First-principles data

## Pb4CdTe5 (I4/m, tetragonal)
r²SCAN+rVV10 results
ρ_calc: 7.98 g/cm³
signed distance to the hull of all other phases (positive above): 34 meV atom⁻¹
E_coh: 3.09 eV atom⁻¹

## CsInF4 (P4/mmm, tetragonal)
DFT-r2SCAN results
ρ_calc: 4.55 g/cm³
signed distance to the hull of all other phases (positive above): 20 meV atom⁻¹
E_coh: 4.02 eV atom⁻¹

## Rb3BrF (P3m1)
rev-vdW-DF2 results
ρ_calc: 2.98 g/cm³
signed distance to the hull of all other phases (positive above): 79 meV atom⁻¹
DOS at E_F: 0.19 per eV per atom

## CaTc2Si2 (I4/mmm, tetragonal)
DFT-r2SCAN results
ρ_calc: 5.58 g/cm³
signed distance to the hull of all other phases (positive above): 26 meV atom⁻¹
E_coh: 5.28 eV atom⁻¹
DOS at E_F: 0.50 per eV per atom

## ZrRu2Be (Fm-3m, cubic)
DFT (LDA) results
ρ_calc: 9.21 g/cm³
DOS at E_F: 0.99 per eV per atom

## SnP2S6 (R3, rhombohedral)
r²SCAN+rVV10 results
ρ_calc: 3.05 g/cm³
signed distance to the hull of all other phases (positive above): -47 meV atom⁻¹

## ordered Cs1.5Na1.5As (R-3m, rhombohedral)
r²SCAN+rVV10 results
ρ_calc: 3.24 g/cm³
signed distance to the hull of all other phases (positive above): 39 meV atom⁻¹
E_coh: 1.95 eV atom⁻¹

## YZnGa (P63mc, hexagonal)
DFT-r2SCAN results
ρ_calc: 6.21 g/cm³
signed distance to the hull of all other phases (positive above): -44 meV atom⁻¹
E_coh: 3.49 eV atom⁻¹
DOS at E_F: 0.12 per eV per atom

## ThPtGe (P-6m2, hexagonal)
DFT-PBEsol results
ρ_calc: 13.20 g/cm³
DOS at E_F: 0.56 per eV per atom

## K2RhInH6 (Fm-3m, cubic)
DFT-r2SCAN results
ρ_calc: 3.78 g/cm³
signed distance to the hull of all other phases (positive above): 65 meV atom⁻¹
E_coh: 2.62 eV atom⁻¹

## CaBe2As2 (P-3m1, trigonal)
r²SCAN+rVV10 results
ρ_calc: 3.95 g/cm³
E_coh: 3.99 eV atom⁻¹

## Ba2AuH4 (I4/mmm, tetragonal)
DFT-r2SCAN results
ρ_calc: 5.99 g/cm³
signed distance to the hull of all other phases (positive above): 19 meV atom⁻¹
E_coh: 2.97 eV atom⁻¹
DOS at E_F: 0.21 per eV per atom

## Na2TiNiH6 (P4/mmm)
r²SCAN+rVV10 results
ρ_calc: 2.86 g/cm³
signed distance to the hull of all other phases (positive above): 169 meV atom⁻¹
E_coh: 2.80 eV atom⁻¹
DOS at E_F: 0.16 per eV per atom

## Pb2SeI2 (R-3m, rhombohedral)
r²SCAN+rVV10 results
ρ_calc: 6.80 g/cm³
signed distance to the hull of all other phases (positive above): 8 meV atom⁻¹
E_coh: 3.06 eV atom⁻¹

## K2PbF6 (P31c, trigonal)
DFT-r2SCAN results
ρ_calc: 4.39 g/cm³
signed distance to the hull of all other phases (positive above): 12 meV atom⁻¹
E_coh: 3.70 eV atom⁻¹

## ThRhSi (I41md, tetragonal)
DFT-r2SCAN results
ρ_calc: 9.64 g/cm³
signed distance to the hull of all other phases (positive above): 18 meV atom⁻¹
E_coh: 6.40 eV atom⁻¹
DOS at E_F: 0.64 per eV per atom

## Lu2Pd2Sn (P4/mbm, tetragonal)
DFT-r2SCAN results
ρ_calc: 10.91 g/cm³
signed distance to the hull of all other phases (positive above): -8 meV atom⁻¹
E_coh: 4.96 eV atom⁻¹
DOS at E_F: 0.486 per eV per atom

## ZnAu2SiO4 (P42/nnm, tetragonal)
DFT-r2SCAN results
ρ_calc: 8.19 g/cm³
signed distance to the hull of all other phases (positive above): 110 meV atom⁻¹
E_coh: 4.52 eV atom⁻¹

## DyReB2 (Pnma, orthorhombic)
DFT-r2SCAN results
ρ_calc: 12.24 g/cm³
signed distance to the hull of all other phases (positive above): -13 meV atom⁻¹
DOS at E_F: 0.11 per eV per atom

## LiAu2Ga (Fm-3m, cubic)
DFT-r2SCAN results
ρ_calc: 12.60 g/cm³
E_coh: 3.23 eV atom⁻¹
DOS at E_F: 0.247 per eV per atom

## CsTlCl2 (Fm-3m, cubic)
r²SCAN+rVV10 results
ρ_calc: 5.52 g/cm³
signed distance to the hull of all other phases (positive above): 27 meV atom⁻¹
E_coh: 3.19 eV atom⁻¹

## Na2SnSe3 (Aea2, orthorhombic)
DFT-r2SCAN results
ρ_calc: 3.91 g/cm³
signed distance to the hull of all other phases (positive above): 13 meV atom⁻¹
E_coh: 3.09 eV atom⁻¹
measured: Na2SnSe3 (orthorhombic): density 3.86 g/cm³ (single crystal, calculated from X-ray cell)

## Os3Sn7 (Im-3m, cubic)
DFT-r2SCAN results
ρ_calc: 11.10 g/cm³
signed distance to the hull of all other phases (positive above): 52 meV atom⁻¹
E_coh: 4.67 eV atom⁻¹
DOS at E_F: 0.56 per eV per atom

## MnRhZn2 (Fm-3m, cubic)
DFT-r2SCAN results
ρ_calc: 8.80 g/cm³
signed distance to the hull of all other phases (positive above): -4 meV atom⁻¹
E_coh: 3.28 eV atom⁻¹
DOS at E_F: 0.28 per eV per atom